compound	space group	case	theory	remark	result
orthorhombic RuPd₃Pt₂Si₃	Amm2, no. 38	-	hybrid DFT (HSE06)	-	softest optical mode frequency at q = 0 (negative if unstable) 56.24 cm⁻¹
orthorhombic TaCo₂	Cmmm, no. 65	-	DFT-PBEsol	-	calculated bandgap 0.00 eV
AsS2	P-3m1	-	DFT (LDA)	-	average DOS within approximately ±0.2 eV of the Fermi level 0.425 states/eV per atom; mean Fermi speed 5.262 10⁵ m/s
tetragonal LiAg₂SbSe₄	I-4, no. 82	-	DFT (LDA)	doubtful: it includes the strain energy of another functional's geometry	E_form -0.24 eV per atom
tetragonal Mn₃AuN	P-4m2, no. 115	under biaxial strain of -1.5% in the (110) plane	DFT (r2SCAN)	-	reflectance (589 nm) 46.27 %; RI at 589 nm 2.686; imaginary part of the refractive index at 589 nm 2.532; RI at 193 nm 1.694; imaginary part of the refractive index at 193 nm 1.842
tetragonal Co₂HfSi₂	I4/mmm, no. 139	-	hybrid DFT (HSE06)	doubtful: it includes the strain energy of another functional's geometry	E_form -0.63 eV per atom
tetragonal Pt₅CdSi	P4/mmm, no. 123	-	DFT (r2SCAN)	-	E_form -0.48 eV per atom
trigonal TiNi₂Si₆	P-3m1, no. 164	under biaxial strain of -3% in the (0001) plane	DFT-PBEsol	-	average DOS within approximately ±0.2 eV of the Fermi level 0.388 states/eV per atom; E_strain 26.99 meV atom⁻¹; direction-averaged in-plane stress σ_ip (positive for tension) -10.47 GPa